Computed values

| compound | symmetry | system | theory | remark | result |
|---|---|---|---|---|---|
| zinc-blende beryllia | - | carriers: holes | PBEsol, with HSE06's band energies | - | μh (best axis, full matrix elements) 75 cm²/(V s); p-type weighted mobility μp(md*/m0)^(3/2) 530 cm²/(V s); momentum relaxation time τm for holes 69 fs; acoustic-phonon contribution to the hole resistivity, to the nearest 5% 30 %; hole DOS effective mass from the HSE06 band structure 3.68 mₑ |
| BaSnS2 | P2_1/c | - | r2SCAN meta-GGA | - | electronic dielectric permittivity εel (r2SCAN meta-GGA) 6.95 |
| Ta3Te4 | P6_3/m | - | r2SCAN+rVV10 | - | formation energy -0.3 eV/atom |
| CuInI4 | P-43m | - | r2SCAN+rVV10 | - | principal EFG component Vzz at I 73.14 10²¹ V/m²; asymmetry parameter of the electric field gradient at the iodine site 0.00; highest ¹²⁷I NQR frequency 365.0 MHz |
| Th2BeAlSi2 | Imm2 | - | r2SCAN meta-GGA | - | net spin moment 0.0 μB per atom |
| Na2CaHg | Pmmn | - | r2SCAN+rVV10 | - | net spin moment 0.0 μB per atom |
| LiPd | P-6m2 | - | r2SCAN meta-GGA | - | D(EF) 0.271 per eV per atom |
| CaCuScS3 | Cmcm | - | r2SCAN meta-GGA | - | calculated density 3.58 g/cm3; E_compound − E_competing phases 2 meV/atom; E_coh 4.96 eV/atom |
| Sr2SnB6S12 | Cc | - | at 0 K, r2SCAN | - | max. clamped EO coefficient rij 13.33 pm/V; n³r^S in the optimum orientation 93.3 pm/V; maximum ratio of clamped n³r to the dielectric constant in the field direction 13.08 pm/V |
| KYO2 | R-3m | - | r2SCAN meta-GGA | - | net spin moment 0.0 μB per atom |
| CaMg2GaN3 | Imm2 | - | HSE06 hybrid DFT | - | calculated Eg^dir 2.50 eV |
| YbNiC2 | Amm2 | - | r2SCAN meta-GGA | the magnetic order is undecided | largest local moment 0.33 μ_B; Js 0.09 T; magnitude of the spin polarisation of the Fermi-level density of states 83 %; energy of the lowest non-ferromagnetic order relative to the ferromagnetic state 0.0 meV per magnetic atom |